DFT results

Cu self-adatom on Cu(111) with 25 at.% Ag in the outermost layer / r²SCAN+rVV10 (remark: the added element's arrangement is assumed) / distance to the nearest Cu atom (at its lowest site) 2.36 Å / height above the clean surface's outermost atom (at its lowest site) 1.39 Å / Bader charge (at its lowest site) 0.04 e / magnitude of its Hirshfeld spin moment (at its lowest site) 0.00 μB